Simulation summary

When the (11-20) surface of Ga2AlSbAs2 (space group P3m1) (8.2 Å film) is calculated with PET-MAD-S 1.6 (machine-learned potential), the surface energy is 0.64 J/m².

We ran HSE06@PBE on the (0001) surface of Y2O3 (space group R-3c) (10.0 Å film) and found that its ionization potential is 4.79 eV.

When ScGaInSb₃ (space group I4mm) is calculated with LDA, the density of states within about 0.4 eV of the Fermi level is 0.472 states/eV per atom.

We ran LDA on Sc₅YN₆ (space group P3̄m1) and found that its lattice constant a is 3.183 Å and its lattice constant c is 15.60 Å.

We ran PBE on a vanadium-on-Nb substitution in Al₆NbTi (space group Cmmm) (1/4 substitution) (remark: doubtful: it includes the strain energy of another functional's geometry) and found that its substitution energy is 0.62 eV.

When Bi substituting for Mo in CrMoCN (space group P3m1) (1 in 9) is calculated with PBE, the lattice constant a is 2.861 Å, the lattice constant c is 5.487 Å and the mean distance from the doped site to its 6 nearest neighbours is 2.425 Å.

When the (112̄0) face of Cd₂BaP₂ (space group P3̄m1) (film 6.7 angstroms in thickness) is calculated with PBEsol (remark: doubtful: it includes the strain energy of another functional's geometry), the surface energy is 0.69 J/m².

We ran PET-OMAD-S+D3(BJ) (machine-learned potential) on the (112̄0) face of Al₂PAs (space group R3m) (film 3.9 angstroms in thickness) and found that its surface energy is 0.99 J/m².

We ran r2SCAN on the (10-10) surface of W2Mo (space group P-3m1) (15.4 Å film) and found that its work function is 4.32 eV.

We ran PBE on the (111) face of antifluorite Rb₂S (space group Fm3̄m) (film 18.1 angstroms in thickness) and found that its ionization potential is 2.89 eV.

When ZrHfNi₂Co₂Si₄ (space group C222) is calculated with PBEsol, the density of states within about 0.4 eV of the Fermi level is 0.653 states/eV per atom, the spin polarisation near the Fermi level is 1.25 %, the largest spin moment on one atom is 0.324 μB and the energy of mixing from Co4HfZrSi4 and Ni4HfZrSi4 in the Cmmm structure is 23.46 meV/atom.

We ran LDA on Ni₂SbTe₂ (space group P6₃/mmc) (remark: doubtful: it includes the strain energy of another functional's geometry) and found that its energy of formation is -0.30 eV per atom.

When the (001) face of VTa₂C₃ (space group Immm) (film 18.6 angstroms in thickness) is calculated with PET-OMat-S (machine-learned potential), the surface energy is 2.94 J/m².

We ran r2SCAN+rVV10 on PbSb₂Te₄ (space group R3̄m) and found that its volume is 33.3 Å³ per atom.

When Ta3Mo3Al2C4 (space group P3m1) is calculated with PBE, the density of states within about 0.4 eV of the Fermi level is 0.486 states/eV per atom.

When InGaAl2O6 (space group Cm) is calculated with PBE, the volume is 11.2 Å³ per atom.

We ran PBEsol on GaAl₃As₂Sb₂ (space group Pmm2) and found that its bulk modulus is 61 GPa.

We ran r2SCAN on the (0001) face of C40 VSi₂ (film 6.3 angstroms in thickness) (remark: doubtful) and found that its work function is 4.07 eV. When VSi2 (P6222) is measured, the work function is 3.2 eV (298 K).

We ran PBE on Ga₂Al₇P₃As₆ (space group Cm) and found that its energy of formation is -0.48 eV per atom.

When InGaO₃ (space group R3̄) is calculated with PBE0@PBE, the calculated smallest direct gap is 4.271 eV. When InGaO3 (β-Ga2O3 type, C2/m) is measured, the band gap is 3.3 eV (approximate).

When the (001) face of HfGeO₄ (space group I4₁/a) (film 7.8 angstroms in thickness) is calculated with PBEsol, the surface energy is 1.14 J/m².

When the point defect Sb_Ge in a sheet of GeSe₂ (1/12 substitution) is calculated with PBE, the substitution energy is -0.07 eV.

We ran PET-OMat-S (machine-learned potential) on the (100) face of AlCuAg₂ (space group I4̄m2) (film 3.8 angstroms in thickness) and found that its surface energy is 1.00 J/m².

We ran r2SCAN on the (100) face of BiInNi₂ (space group Pmn2₁) (film 4.1 angstroms in thickness) (remark: doubtful: it includes the strain energy of another functional's geometry) and found that its surface energy is 0.68 J/m².

When the point defect V_Zn⁰ in ZnNaAs (space group P4/nmm) (calculated in a cell of 24 atoms) is calculated with r2SCAN (remark: doubtful), the net spin moment of the cell is 0.222 μB and the largest spin moment on one atom is 0.023 μB.

When Ga10PN5As4 (space group Pm) is calculated with PBE, the density is 5.332 g/cm³, the mean distance to the nearest neighbour is 2.134 Å, the lattice constant a is 6.288 Å, the lattice constant b is 3.620 Å, the lattice constant c is 15.16 Å and the β of the conventional cell is 97.89 °.

When the point defect Hf_Zr in ZrO₂ (space group P4₂/nmc) (1/8 substitution) is calculated with HSE06@PBE, the calculated widest gap near the Fermi level is 6.105 eV and the calculated gap between filled and empty levels is 6.105 eV. Measurements on undoped ZrO2 (tetragonal, P42/nmc) find a band gap of 5.8 eV.

We ran PBEsol+D3(BJ) on the (111) face of antifluorite Li₂Se (film 13.7 angstroms in thickness) and found that its ionization potential is 4.38 eV.

We ran r2SCAN+rVV10 on the (112̄0) face of SnPbSSe (space group R3m) (film 8.5 angstroms in thickness) and found that its ionization potential is 4.73 eV.

We ran r2SCAN on Ni2Cu3 (space group I4/mmm) and found that its calculated band gap is 0.00 eV.

When the (100) surface of Li2LuCl5 (space group I4/m) (12.1 Å film) is calculated with RPBE (remark: doubtful: it includes the strain energy of another functional's geometry), the surface energy is 0.28 J/m².

We ran MEAM (force field) on MnFe2Co (space group P4mm) and found that its volume is 11.6 Å³ per atom.